Simulation summary

half-Heusler BiRhZr, (001) plane strained biaxially by +2% by GGA-PBEsol -> strain energy per atom 11.59 meV/atom, mean in-plane normal stress in the tension-positive convention 4.249 GPa
rhombohedral Zn4BeS3Te2 (space group R3m), (10-10) plane strained biaxially by -2% by GGA-PBEsol -> strain energy per atom 6.551 meV/atom, mean in-plane normal stress in the tension-positive convention -2.453 GPa
wurtsalt ZrZnN2, (0001) plane strained biaxially by +3% by r²SCAN -> strain energy per atom 29.02 meV/atom, mean in-plane normal stress in the tension-positive convention 12.12 GPa
monoclinic Al3GaN2P2 (space group Pm), uniaxial [001] strain of +4.5%, laterally clamped by GGA-PBEsol -> strain energy per atom 18.36 meV/atom, uniaxial tensile stress (negative in compression) 8.767 GPa
Rb3Al2GaBi3H3 (space group R3), +3% uniaxial strain along [1-100], other dimensions held by r²SCAN -> strain energy per atom 4.750 meV/atom, uniaxial tensile stress (negative in compression) 1.749 GPa
cubic AlN (space group Fm-3m), -0.8% strain applied along the [111] axis by GGA-PBEsol -> strain energy per atom 1.136 meV/atom, uniaxial tensile stress (negative in compression) -5.380 GPa
tetragonal GeSi2 (space group I41/amd), +1% strain applied along the [100] axis by PET-OMat-S (machine-learned potential) -> strain energy per atom 0.878 meV/atom, uniaxial tensile stress (negative in compression) 1.349 GPa
α-GeTe, (0001) plane strained biaxially by +0.5% by PET-MAD-S 1.6 (machine-learned potential) -> strain energy per atom 0.325 meV/atom, mean in-plane normal stress in the tension-positive convention 0.378 GPa
monoclinic Ta2SrO6 (space group C2/m), +2.4% shear deformation between [100] and [010] by r²SCAN-L -> strain energy per atom 1.245 meV/atom, tangential stress 1.107 GPa
hexagonal InLaO3 (space group P63/mmc), (0001) plane strained biaxially by -1.2% by GGA-PBEsol -> strain energy per atom 2.952 meV/atom, mean in-plane normal stress in the tension-positive convention -2.443 GPa
2H-NiBaO3 (space group P63/mmc), (10-10) plane strained biaxially by -1.5% by r²SCAN -> strain energy per atom 4.459 meV/atom, mean in-plane normal stress in the tension-positive convention -3.690 GPa
CdAs2 (space group I4122), -1.6% uniaxial strain along [110] by PET-OMat-S (machine-learned potential) -> strain energy per atom 0.976 meV/atom, uniaxial tensile stress (negative in compression) -0.735 GPa
Mg2GeO4 (space group Fd-3m), -1% biaxial strain in the (001) plane by r²SCAN -> strain energy per atom 2.048 meV/atom, mean in-plane normal stress in the tension-positive convention -3.324 GPa
L12 TiPd3 (space group Pm-3m), +3% uniaxial strain along [111] by r²SCAN -> strain energy per atom 11.40 meV/atom, uniaxial tensile stress (negative in compression) 8.124 GPa
rhombohedral B2NP (space group R3m), biaxially strained by +4.5% in the (10-10) plane, cell otherwise fixed by GGA-PBEsol -> strain energy per atom 59.12 meV/atom, mean in-plane normal stress in the tension-positive convention 21.95 GPa
hexagonal ZnCaOS (space group P63mc), -1.5% strain applied along the [11-20] axis by r²SCAN -> strain energy per atom 1.307 meV/atom, uniaxial tensile stress (negative in compression) -1.629 GPa
Li3Sb (space group Fm-3m), +2.4% shear strain between [110] and [001] by optPBE-vdW -> strain energy per atom 1.501 meV/atom, tangential stress 1.138 GPa
triclinic AuAgBr2Cl2 (space group P-1), (001) plane strained biaxially by -4.5% by r²SCAN+D3(BJ) -> strain energy per atom 7.991 meV/atom, mean in-plane normal stress in the tension-positive convention -1.206 GPa
tetragonal AlGa2N3 (space group I-4m2), (110) plane strained biaxially by -1.5% by SevenNet-0 (machine-learned potential) -> strain energy per atom 3.761 meV/atom, mean in-plane normal stress in the tension-positive convention -3.585 GPa
BeGeN2 (space group I-42d), +0.8% biaxial strain in the (001) plane by PET-OMat-S (machine-learned potential) -> strain energy per atom 1.255 meV/atom, mean in-plane normal stress in the tension-positive convention 2.653 GPa
6H-SiC, (10-10) plane strained biaxially by -0.5% by r²SCAN+D4 -> strain energy per atom 0.939 meV/atom, mean in-plane normal stress in the tension-positive convention -2.957 GPa
BaTa2As2O11 (space group R-3m), +2.4% biaxial strain in the (11-20) plane, other dimensions held by GGA-PBEsol -> strain energy per atom 9.282 meV/atom, mean in-plane normal stress in the tension-positive convention 3.768 GPa
monoclinic AuCuTlRbI4 (space group C2), -1% strain applied along the [100] axis by GGA-PBEsol -> strain energy per atom 0.250 meV/atom, uniaxial tensile stress (negative in compression) -0.221 GPa
orthorhombic AlGa3PAs3 (space group Pmm2), (001) plane strained biaxially by +0.5% by r²SCAN+D4 -> strain energy per atom 0.444 meV/atom, mean in-plane normal stress in the tension-positive convention 0.645 GPa